DFT results

DFT-r2SCAN predicts that a Ga atom (bonded to 4 O; 3.66 Å from the defect) at an O vacancy (charge 0; the missing O was bonded to 3 Ga; nearest metals Ga at 1.4 Å, Ga at 2.2 Å, Ga at 2.8 Å, Zn at 3.3 Å and Ga at 3.3 Å) in amorphous GaZnO_x (Ga/Zn = 2/1) (remark: such values missed their lab check; a learned potential made the glass) has a nuclear quadrupole coupling constant C_Q of ⁷¹Ga of -10.2 MHz and a η (EFG) of 0.74.
r2SCAN on r2SCAN+rVV10 geometries gives one CO2 molecule in amorphous TiSi2O6 (at one cell's lowest site, centred 2.98 Å from the nearest atom of the undisturbed glass, closest contact O to Ti 2.88 Å) (remark: not checked against measurements; a learned potential made the glass; for the intact gas, which may also react with the glass) an incorporation energy relative to the isolated gas species (negative if bound) of -0.23 eV.
r2SCAN + T-matrix and Boltzmann transport predicts that Pt on In's site in bixbyite In2O3 (Ia-3) (S6-symmetric In site, charge +2, 1 unpaired electron, no free-carrier scattering, 1e20 defects/cm³) (remark: this method missed its lab check on dopants that give free carriers; the defect's scattering is probably a little low; leaves out scattering by the defect's spin or reorientation; sensitive to a small gap between the defect's levels) has an average phonon-defect scattering rate at 0.5 THz of 0.039 ns⁻¹, an average phonon-defect scattering rate at 1 THz of 0.51 ns⁻¹, an average phonon-defect scattering rate at 1.5 THz of 2.2 ns⁻¹, an average phonon-defect scattering rate at 2 THz of 6.8 ns⁻¹, an average phonon-defect scattering rate at 3 THz of 25 ns⁻¹ and an average phonon-defect scattering rate at 4 THz of 48 ns⁻¹.
DFT-r2SCAN gives Hf on Ru's site in amorphous Ru50Zr50 (mean over sites) (remark: this method missed its lab check; a learned potential made the glass; some hops differ from the host atom's; only 2 sites gave a value; sites were chosen for an easy hop of the host's atom) a ΔQ relative to Ru self-diffusion (ΔEm − Eb, vacancy mechanism, Eb > 0 for attraction) of 0.10 eV.
PBE0-D3(BJ)//ωB97X-D3(BJ) predicts that the gas-phase dissociative electron attachment e⁻ + LaCl3(CO) → LaCl2(CO) + Cl⁻ (remark: not checked against measurements) has a 0 K thermochemical threshold energy of 1.19 eV.
DFT (LDA) predicts that wurtzite AlN co-doped with Ca (8.33% of cation sites) and Zr (8.33% of cation sites) ((0001) film, +2% biaxial strain, Al40Ca4Zr4N48 SQS cell, homogeneous polarization switching via the h-BN-like structure) (remark: not checked against measurements) has a polarization reversal barrier of 196.4 meV per formula unit, a total energy change on polarization reversal with the dopant configuration frozen of 9.9 meV per formula unit and a Psp (half the switching charge along c) of 110.0 μC/cm².
DFT-r2SCAN predicts that an As–B defect pair (AsGa–BGa) in zinc-blende GaAs (No. 216) (charge +1, Cs symmetry, local vibrational mode: the 2nd highest of 3) has a Δω_harm (¹¹B→¹⁰B at defect B) of 22.6 cm-1.
BEEF-vdW on rev-vdW-DF2 geometries gives an ordered monolayer of the amine C4H11N (R-NH2 → RNH2*, R = butyl) on uncovered (0001) surface of the hexagonal phase of La2O3 (remark: not checked against measurements; a small difference, which magnifies errors) a reaction energy per additional molecule as coverage goes from 2.99 to 3.74 nm⁻² (negative if favourable) of -0.4 eV and a reaction energy per additional molecule as coverage goes from 3.74 to 4.99 nm⁻² (negative if favourable) of 0.6 eV.
DFT-HSE06 predicts that Cl migration by the vacancy mechanism in wurtzite BeO (P63mc) (path: the lowest for long-range travel within one plane, on O's site, paired with a vacancy of O, charge +3) (remark: the pair may not be bound; a rival form or path lies close; not checked against measurements) has a lowest eigenvalue of the saddle-point elastic dipole tensor relative to the orientation-averaged ground state (positive for lattice expansion) of -1.4 eV, a middle eigenvalue of ΔP = P_saddle − ⟨P_ground state⟩, with ⟨ ⟩ the average over orientations (positive for lattice expansion) of 0.6 eV and a largest principal value of the saddle-point elastic dipole tensor relative to the orientationally averaged ground-state dipole tensor (positive for lattice expansion) of 12.0 eV.
DFT-r2SCAN predicts that amorphous ZrB2 with one added Pt atom (largest interstitial voids as initial sites, relaxed, arithmetic mean over sites) (remark: a learned potential made the glass) has a QTAIM charge of Pt at the saddle point of the hop with the smallest migration barrier of -1.26 e, a QTAIM atomic volume of Pt at the saddle point of the hop with the smallest migration barrier of 21.3 Å³, a magnetic moment of Pt at the easiest hop's saddle of 0 μ_B and a distance from Pt to its nearest atom at the easiest hop's saddle of 2.06 Å.
r2SCAN-D4//ωB97X-D3(BJ) predicts that the reactant complex of the gas-phase ligand exchange Sn(N(CH3)2)4 + Zn(C2H5)2 → Sn(N(CH3)2)3(C2H5) + Zn(N(CH3)2)(C2H5) (singlet) (remark: not checked against measurements) has an enthalpy at 298 K with respect to the infinitely separated reactants of -51.7 kJ mol⁻¹.
harmonic transition-state theory on rev-vdW-DF2 predicts that the reaction hfac* → CF2C(O)CHC(CF3)O* + F* on Al/Cu-terminated θ-CuAl2(101) (hfac: hexafluoroacetylacetonate) (remark: this method missed its lab check on barriers; the surface itself rearranges) has a log10 of the rate constant of the forward reaction in s⁻¹ at 200 °C of 10.7, a log10 of the rate constant of the forward reaction in s⁻¹ at 300 °C of 11.1, a log10 of the rate constant of the forward reaction in s⁻¹ at 400 °C of 11.4 and a log10 of the site-normalized backward rate constant in s⁻¹ at unit coverages, 300 °C of -1.4.